Computed values

1. C<sub>3</sub>Cr<sub>2</sub>V<sub>2</sub> (C2/m), (001) plane strained biaxially by +1.5%, remaining dimensions unchanged: r2SCAN density of states within about 0.2 eV of the Fermi level 0.670 states/eV per atom, energy relative to the unstrained cell 7.690 meV/atom, mean in-plane stress, positive in tension 8.290 GPa
2. HfS<sub>2</sub>Se<sub>2</sub>V (P-3m1): rev-vdW-DF2 density of states within about 0.2 eV of the Fermi level 0.327 states/eV per atom, spin polarisation near the Fermi level 45.46 %, largest spin moment on one atom 1.072 μB
3. Mo<sub>6</sub>PbSn (Pm-3), biaxially strained by -1.5% in the (001) plane: PBEsol density of states within about 0.2 eV of the Fermi level 0.582 states/eV per atom, energy relative to the unstrained cell 11.02 meV/atom, mean in-plane stress, positive in tension -7.277 GPa
4. CrS (P63/mmc): vdW-DF-cx (remark: not the ground state; doubtful) density of states within about 0.2 eV of the Fermi level 0.703 states/eV per atom